DFT results

- ZrAgRbF6 (space group P312): DFT (PBEsol) Hill shear modulus 6.61 GPa, Hill Young's modulus E_H 17.93 GPa, C11 38.32 GPa, C12 27.77 GPa, C13 14.94 GPa
- GaAlSrGe2O8 (space group P3): SevenNet-l3i5 (machine-learned potential) Hill shear modulus 30.78 GPa, Hill Young's modulus E_H 81.80 GPa, largest normal-mode wavenumber at the simulation cell's Brillouin-zone center 995.9 cm-1, Poisson's ratio (Voigt–Reuss–Hill average) 0.329, longitudinal sound speed in the polycrystalline material 5.643 km s⁻¹, speed of sound (shear waves, polycrystal) 2.850 km s⁻¹
- WMoNb8 (space group P-1): PET-OMat-S (machine-learned potential) Hill shear modulus 21.58 GPa, Hill Young's modulus E_H 62.33 GPa, largest normal-mode wavenumber at the simulation cell's Brillouin-zone center 212.3 cm-1, mixing energy relative to Nb4Mo and Nb4W in the I4/m structure -0.159 meV atom⁻¹, Poisson's ratio (Voigt–Reuss–Hill average) 0.444, longitudinal sound speed in the polycrystalline material 4.742 km s⁻¹
- WTa7 (space group Cmmm): EAM (force field) Hill shear modulus 74.62 GPa, Hill Young's modulus E_H 199.5 GPa, Poisson's ratio (Voigt–Reuss–Hill average) 0.337, longitudinal sound speed in the polycrystalline material 4.219 km s⁻¹, speed of sound (shear waves, polycrystal) 2.093 km s⁻¹, Θ_D (elastic) 268.5 K